DFT results

Q: What does DFT (r2SCAN) give for NaNdS<sub>2</sub> (sodium neodymium sulfide) in #166?
A: The shear modulus is 29.1 GPa, the Young's modulus is 71.6 GPa, the Poisson ratio is 0.23, the density is 3.93 g/cm³, the hydrostatic bulk modulus is 43.0 GPa and the universal anisotropy index is 0.42.

Task: estimate the r²SCAN shifted to the HSE06 gap result for Li<sub>6</sub>NClF<sub>2</sub> in #12.
Answer: refractive index at long wavelengths 1.69, electronic permittivity 2.85, refractive index at 589 nm 1.75, birefringence at long wavelengths 0.078, birefringence at 589 nm 0.107 and Abbe number 13